Simulation summary

When K2TaSBr5 [I4mm] is calculated with r2SCAN meta-GGA (remark: without LO-TO splitting), the maximum zone-center phonon frequency (no LO-TO splitting) is 477 cm^-1. When InAl3As4 [P3m1] is calculated with PET-OMAD-S (machine-learned potential), the lowest optical phonon frequency at Γ (imaginary shown as negative) is 41.04 cm^-1. We ran r2SCAN meta-GGA on SrCaBiBr [R3m] (remark: without LO-TO splitting) and found that its maximum zone-center phonon frequency (no LO-TO splitting) is 172 cm^-1. When SeO3 [Pnna] is calculated with DFT (PBEsol) (remark: doubtful), the direction-averaged optical dielectric constant is 5.349 and the static refractive index n(0) averaged over directions is 2.313. When rhombohedral Sr2InRh3O8 [R3m, no. 160] is calculated with DFT (PBEsol), the E_f is -1.5 eV atom⁻¹. We ran r2SCAN meta-GGA on Al6AsP2Sb3 [C2/m] and found that its average DOS within approximately ±0.4 eV of the Fermi level is 0.327 states/eV per atom. We ran LDA+U on Sr2LaFe3O9 [P-3m1] and found that its theoretical electronic band gap is 0.0 eV. When SnSi3 [R-3m] (+3% biaxial strain in the (0001) plane) is calculated with GFN1-xTB (tight binding), the lowest optical phonon frequency at Γ (imaginary shown as negative) is 42.56 cm^-1.